Q: What does LDA give for the Bi_Se defect in InAgSe₂ (R3̄m, rhombohedral) (dopant: Bi, 12.5%)?
A: The density of states within about 0.4 eV of the Fermi level is 0.347 states/eV per atom.

Q: What does HSE06 give for a neutral Cu-on-Al antisite (next to 11 Al, 2 Cu and 2 Ru) in RuIrCu2Al8 (C222) (36-atom cell)?
A: The density of states within about 0.4 eV of the Fermi level is 0.292 states/eV per atom.

Task: estimate the HLE17 result for SnTiS₃Se (Imm2, orthorhombic).
Answer: density of states within about 0.4 eV of the Fermi level 0.179 states/eV per atom

Q: What does HSE06 give for the neutral V_Rh defect (11-fold site) in Rh₆SrAs₄ (P6̄m2, hexagonal) (33 atoms/cell)?
A: The density of states within about 0.4 eV of the Fermi level is 0.342 states/eV per atom.

Q: What does vdW-DF3-opt2 give for the Zn_Mg defect in InAu₂La₃Mg₃ (P31m, trigonal) (1 out of 9)?
A: The density of states within about 0.4 eV of the Fermi level is 0.762 states/eV per atom.

Task: estimate the PBEsol result for Pt substituting for Ta in C15 TaCo2 (Fd-3m) (1 in 8).
Answer: density of states within about 0.4 eV of the Fermi level 1.387 states/eV per atom, spin polarisation near the Fermi level -13.27 %, net spin moment of the cell 5.663 μB and largest spin moment on one atom 0.387 μB

Q: What does PBEsol give for Cu₃Ni₈ (C2/m, monoclinic)?
A: The density of states within about 0.4 eV of the Fermi level is 1.424 states/eV per atom, the spin polarisation near the Fermi level is -48.14 % and the largest spin moment on one atom is 0.580 μB.

Q: What does N12 give for a neutral Au vacancy in Au2Cu3Zn3 (Pmmm) (32-atom cell)?
A: The density of states within about 0.4 eV of the Fermi level is 0.282 states/eV per atom.

Q: What does HSE06 give for the neutral V_Ni defect (site 3 of 3) in Al₆Cu₂Ni₃Co (Amm2, orthorhombic) (24 atoms/cell)?
A: The density of states within about 0.4 eV of the Fermi level is 0.288 states/eV per atom.

Q: What does LDA give for the Te_S defect in WNbSSe₃ (Pmn2₁, orthorhombic) (1 out of 4)?
A: The density of states within about 0.4 eV of the Fermi level is 0.469 states/eV per atom.

Q: What does HSE06 give for the Cd_Ag defect (site 1 of 2) in In₆Ag₆Ca (C2/m, monoclinic) (1 out of 12)?
A: The density of states within about 0.4 eV of the Fermi level is 0.285 states/eV per atom.

Task: estimate the r²SCAN result for the neutral Hᵢ defect in PtLa₄ (I4/m, tetragonal) (25 atoms/cell).
Answer: density of states within about 0.4 eV of the Fermi level 1.179 states/eV per atom

Q: What does PBEsol give for the Hf_W defect in WTa₂N₃ (P3, trigonal) (1 out of 6)?
A: The density of states within about 0.4 eV of the Fermi level is 0.325 states/eV per atom.

Task: estimate the PBEsol result for the Mg_In defect in In₂NbHf₅ (C2/m, monoclinic) (1 out of 8) (remark: doubtful: it relaxed to a cell whose proportions differ from the given one's by over 8%).
Answer: density of states within about 0.4 eV of the Fermi level 0.929 states/eV per atom

Q: What does r²SCAN give for the neutral Sr_Ba defect in Sn₃SrBa₄O₁₂ (Im3̄m, cubic) (40 atoms/cell)?
A: The density of states within about 0.4 eV of the Fermi level is 0.761 states/eV per atom.

Q: What does HISS give for Zn₂Mg₃ (C2/m, monoclinic)?
A: The density of states within about 0.4 eV of the Fermi level is 0.252 states/eV per atom.

Task: estimate the PBEsol result for the Au_Ni defect (site 1 of 4) in Ni₄Ti₄Ge₃Si (Pm, monoclinic) (1 out of 8).
Answer: density of states within about 0.4 eV of the Fermi level 0.571 states/eV per atom

Q: What does HSE06 give for the neutral Oᵢ defect in Pt₆Mg₂B (P4/mmm, tetragonal) (36 atoms/cell)?
A: The density of states within about 0.4 eV of the Fermi level is 0.470 states/eV per atom.

Q: What does r²SCAN give for a neutral O interstitial in Hf4FePt (P4/mcc) (24-atom cell)?
A: The density of states within about 0.4 eV of the Fermi level is 0.872 states/eV per atom.

Q: What does SOGGA give for a neutral Ru vacancy in YRuGa (P-6m2) (36-atom cell)?
A: The density of states within about 0.4 eV of the Fermi level is 0.753 states/eV per atom.

Q: What does r²SCAN give for CaAgNi4 (I-4m2)?
A: The density of states within about 0.4 eV of the Fermi level is 1.008 states/eV per atom, the shear modulus (Hill average) is 61.21 GPa, the Young's modulus (Hill average) is 159.1 GPa, the elastic constant C11 is 217.4 GPa, the elastic constant C12 is 82.72 GPa and the elastic constant C13 is 96.71 GPa.

Q: What does HISS give for IrSrSi (P4/nmm, tetragonal)?
A: The density of states within about 0.4 eV of the Fermi level is 0.397 states/eV per atom.

Q: What does HSE06 give for vanadium substituting for Ta in A15 AuTa₃ (1 out of 24)?
A: The density of states within about 0.4 eV of the Fermi level is 0.799 states/eV per atom, the spin polarisation near the Fermi level is 5.61 %, the net spin moment of the cell is 6.186 μB and the largest spin moment on one atom is 1.898 μB.

Q: What does r2SCAN+D3(BJ) give for Nb₂Hf₂Se₃STe₄ (P1, triclinic) (remark: doubtful: the average over energy may be far from the value at the Fermi level itself, and can even change the other way)?
A: The density of states within about 0.4 eV of the Fermi level is 0.476 states/eV per atom.